compound  case  theory  remark  core-level Zr 3d5/2 binding-energy shift (relative to the substrate's own line) [eV]  initial-state part of the Zr 3d5/2 shift (relative to the substrate's own line) [eV]  final-state (screening) part of the Zr 3d5/2 shift (relative to the substrate's own line) [eV]
hydroxylated monoclinic ZrO2(-111), with 4.5 bridging OH per nm²  surface Zr atom (bonded to 8 O; 1.9 Å below the adsorbate-free surface's top heavy atom) beside reacted B2H6 (rearranged), coverage 0.75 per nm²  r2SCAN ΔSCF on r2SCAN+rVV10 geometries  its lab check passed, but had no case like this; other products may be lower; less sure for a transition metal in a compound  0.23  0.18  0.05